Simulation summary

At the DFT-HSE06 level, Co2 Pt1 Te6 (P-31m) shows a calculated band gap of 0.0 eV.